DFT results

[r²SCAN+rVV10] palladium silver oxide Pd₄AgO₈ (C2/m, No. 12), (110) face, thickness t = 10.4 Å: work function φ = 6.60 eV
[DFT (PBEsol)] TiMoSn intermetallic (I4/mmm, No. 139), (110) face, thickness t = 4.4 Å: work function φ = 4.21 eV
[DFT (PBEsol)] titanium cobalt arsenide TiCoAs (Pnma, No. 62), (010) face, thickness t = 5.5 Å: work function φ = 4.38 eV
[DFT (PBEsol)] ZrW₄Mo₅ intermetallic (P4/mmm, No. 123), (110) face, thickness t = 4.5 Å: work function φ = 4.50 eV